DFT results

Task: estimate the DFT (r2SCAN) result for an additional B atom in a-Ta₃₆Si₁₄N₅₀ (mean over cells, at the most stable site) (remark: a most stable site has a host atom moved to another place, and a lower one may have been missed; a learned potential made the glass).
Answer: minimum B–host separation 1.88 Å and number of nearest neighbors of B 7